Relaxed structures from a DFT study of the aqueous cleavage of the Sn-O bond of Sn(OH)3-OSn(OH)3 (a cluster model of SnO2) by H3PO4; 1 further explicit water

They can include metastable forms and fragments. Learned potentials proposed many of the starting structures.

The reactants' complex (11 H, 12 O, 1 P and 2 Sn atoms, singlet), relaxed in B3LYP-D4 in a continuum of water:
26
pbc="F F F"
O -2.442 -0.232 -1.547
Sn -1.051 1.203 -0.573
O -2.719 2.279 -0.507
O 0.266 0.708 -2.009
O -0.569 -0.055 0.918
Sn -0.578 -2.039 0.91
O -1.175 -2.807 2.624
O -1.94 -2.552 -0.46
O 1.186 -2.704 0.328
O 4.348 0.339 0.714
P 2.939 0.632 0.397
O 2.393 -0.288 -0.777
O 2.7 2.118 -0.045
O 2.001 0.365 1.644
O 0.219 2.714 -0.048
H -3.376 0.03 -1.462
H -2.517 3.187 -0.225
H -0.103 0.082 -2.653
H -0.476 -2.766 3.3
H -2.697 -3.035 -0.086
H -2.37 -1.181 -1.207
H 1.022 0.306 1.435
H 1.603 0.075 -1.296
H 1.69 -1.971 -0.087
H -0.061 3.183 0.754
H 1.708 2.409 -0.043

The products' complex (11 H, 12 O, 1 P and 2 Sn atoms, singlet), relaxed in B3LYP-D4 in a continuum of water:
26
pbc="F F F"
O -2.465 -0.348 -0.734
Sn -1.289 1.467 -0.237
O -2.891 2.553 -0.671
O -0.238 0.914 -1.863
O -1.369 0.699 1.62
Sn 0.524 -2.206 0.808
O -0.755 -1.872 2.254
O -0.587 -2.215 -0.846
O 1.71 -3.757 1.019
O 4.127 -0.325 -0.062
P 2.719 0.121 -0.127
O 2.129 -0.059 -1.576
O 2.584 1.636 0.274
O 1.758 -0.641 0.855
O 0.244 2.755 0.151
H -3.148 -0.586 -0.082
H -2.695 3.503 -0.602
H -0.741 0.331 -2.455
H -1.094 -0.947 2.101
H -0.063 -2.126 -1.661
H -1.837 -1.133 -0.8
H -0.8 1.216 2.216
H 1.187 0.314 -1.704
H 1.225 -4.595 0.912
H 0.111 3.245 0.979
H 1.653 2.057 0.232

An intermediate (11 H, 12 O, 1 P and 2 Sn atoms, singlet), relaxed in B3LYP-D4 in a continuum of water:
26
pbc="F F F"
O 1.854 -2.255 0.472
Sn 0.384 -1.24 1.484
O 0.201 -2.476 3.024
O 1.27 0.56 1.701
O -0.766 -1.191 -0.128
Sn -0.208 -0.404 -1.849
O 1.474 0.619 -2.14
O -1.214 -1.01 -3.436
O 1.102 -2.182 -2.016
O -1.876 3.591 -0.736
P -1.387 2.179 -0.201
O 0.082 2.455 0.309
O -1.331 1.339 -1.489
O -2.261 1.64 0.887
O -1.367 -0.264 2.424
H 2.757 -2.036 0.753
H 0.869 -3.179 2.959
H 2.204 0.534 1.434
H 1.31 1.571 -2.029
H -1.925 -0.383 -3.653
H 1.817 -2.114 -2.671
H -2.096 4.233 -0.039
H 0.526 1.728 0.859
H 1.537 -2.292 -1.101
H -1.731 0.497 1.862
H -1.225 0.08 3.321

An intermediate (11 H, 12 O, 1 P and 2 Sn atoms, singlet), relaxed in B3LYP-D4 in a continuum of water:
26
pbc="F F F"
O -2.414 -0.265 -1.427
Sn -1.253 1.409 -0.659
O -2.933 2.445 -0.74
O 0.004 1.118 -2.185
O -0.896 0.136 0.927
Sn 0.127 -1.783 1.002
O -1.382 -2.271 -0.233
O 0.045 -1.444 2.961
O 0.839 -3.665 0.967
O 4.077 -0.088 0.312
P 2.665 0.244 0.015
O 2.521 0.854 -1.438
O 2.125 1.325 1.032
O 1.709 -0.983 0.04
O 0.018 2.686 0.279
H -3.37 -0.211 -1.249
H -2.798 3.336 -0.373
H -0.305 0.438 -2.807
H -1.238 -3.125 -0.675
H 0.389 -2.213 3.445
H -2.078 -1.147 -1.026
H -0.695 0.643 1.733
H 1.572 0.945 -1.765
H 1.714 -3.72 1.384
H 0.237 3.464 -0.26
H 1.321 1.872 0.739

An intermediate (11 H, 12 O, 1 P and 2 Sn atoms, singlet), relaxed in B3LYP-D4 in a continuum of water:
26
pbc="F F F"
O -2.785 -0.399 -0.893
Sn -1.536 1.334 -0.601
O -2.985 2.624 -0.329
O -0.593 0.946 -2.281
O -0.754 0.277 0.973
Sn 0.512 -1.551 0.765
O 1.684 -3.163 0.507
O -0.012 -2.076 2.623
O -1.107 -2.181 -0.324
O 2.119 -0.207 1.36
P 2.396 0.398 -0.047
O 3.894 0.074 -0.489
O 2.245 1.883 -0.173
O 1.397 -0.442 -0.914
O -0.112 2.903 -0.156
H -3.561 -0.464 -0.308
H -3.859 2.201 -0.399
H 0.216 0.442 -2.024
H 2.218 -3.073 -0.298
H -0.689 -1.482 2.984
H -2.171 -1.227 -0.696
H -0.395 0.858 1.667
H 4.14 -0.866 -0.421
H -0.856 -2.766 -1.057
H 0.853 2.546 -0.133
H -0.26 3.41 0.662

The reactants' complex (11 H, 12 O, 1 P and 2 Sn atoms, singlet), relaxed in B3LYP-D4 in a continuum of water:
26
pbc="F F F"
O -3.064 0.962 0.327
Sn -1.283 1.666 0.79
O -1.478 2.878 2.33
O -0.713 -1.006 -1.592
O -0.064 0.134 1.104
Sn -0.475 -1.748 0.527
O -2.465 -1.842 0.306
O 1.143 -2.534 -0.357
O -0.223 -2.819 2.205
O 3.708 1.491 -1.638
P 2.58 0.668 -1.16
O 2.83 -0.857 -1.44
O 1.192 0.951 -1.883
O 2.322 0.873 0.378
O -0.49 2.593 -0.797
H -1.575 -0.589 -1.762
H -0.668 3.394 2.489
H -0.027 -0.33 -1.828
H -2.869 -2.32 1.05
H 1.618 -3.124 0.254
H -3.027 -0.024 0.293
H 1.416 0.555 0.711
H 2.168 -1.508 -1.028
H -0.952 -2.671 2.83
H -0.223 3.511 -0.615
H 0.619 1.695 -1.494

An intermediate (11 H, 12 O, 1 P and 2 Sn atoms, singlet), relaxed in B3LYP-D4 in a continuum of water:
26
pbc="F F F"
O 1.828 -3.557 -2.513
Sn 0.854 -2.02 -1.755
O 1.119 -0.51 -3.024
O -1.113 -2.307 -1.498
O 1.379 -1.44 0.035
Sn 0.324 -0.156 1.175
O -1.07 0.956 2.394
O -1.365 -1.552 1.035
O 1.096 -0.704 2.927
O 1.313 1.89 -1.924
P 0.533 2.021 -0.555
O -0.541 0.873 -0.485
O 1.451 1.57 0.643
O 0.012 3.415 -0.432
O -1.596 3.379 1.754
H -1.443 -1.936 0.109
H 1.751 -0.719 -3.733
H -1.442 -3.143 -1.87
H -1.299 1.931 2.143
H -2.23 -1.168 1.264
H 1.752 -1.408 2.801
H 1.309 0.972 -2.335
H 1.812 -4.321 -1.91
H -2.521 3.48 1.48
H -0.855 0.941 3.343
H -1.057 3.512 0.93

An intermediate (11 H, 12 O, 1 P and 2 Sn atoms, singlet), relaxed in B3LYP-D4 in a continuum of water:
26
pbc="F F F"
O -1.404 0.178 1.493
Sn -0.41 1.389 -0.021
O 1.426 1.238 0.838
O -1.055 3.087 0.806
O -0.227 -0.174 -1.218
Sn 0.343 -2.04 -0.962
O -2.428 1.524 -0.981
O 1.244 -2.434 -2.706
O -1.032 -3.444 -1.245
O 1.883 -0.834 2.318
P 1.389 -2.191 1.676
O 2.029 -2.307 0.229
O -0.116 -2.027 1.248
O 1.7 -3.313 2.597
O 0.39 2.586 -1.718
H 2.033 -1.883 -2.829
H 1.706 -0.007 1.748
H -0.383 3.447 1.409
H -2.516 0.996 -1.794
H -0.948 -0.729 1.554
H -1.558 -3.573 -0.439
H 0.522 2.086 -2.545
H -1.416 0.567 2.385
H 1.688 2.049 1.303
H -2.753 2.418 -1.19
H -0.107 3.39 -1.955
